{"formula": "ordered Mg0.25Zn0.25Cd0.5Te", "sg": "Pm", "xc": "r²SCAN", "volume per atom [Å3/atom]": 33}
{"formula": "Cu2SnSb", "sg": "P-6m2", "xc": "HISS+SOC", "volume per atom [Å3/atom]": 19}